Calculated properties

free-standing 2H-MoS2 monolayer with Zr at the S site by HSE06 (remark: a lower bound, as the guest's own compounds aren't counted; not checked against measurements) -> formation energy when neutral (Mo-rich, with Zr from hcp Zr) 0.59 eV, formation energy when neutral (S-rich, with Zr from hcp Zr) 2.05 eV
F_Se in freestanding 1L WSe2 (2H phase, biaxial strain ε = −2%) by r2SCAN+rVV10 (remark: not checked against measurements) -> formation energy when neutral (from F2 gas and solid Se) -0.73 eV